Calculations on GaMe3 adsorbed on bare W(110) (coverage 0.88 per nm², intact) with rev-vdW-DF2 (remark: at best metastable, as a reacted form is lower in r2SCAN+rVV10) yield a shortest bond length between an Ga atom of the adsorbate and an W atom of the surface of 2.73 Å.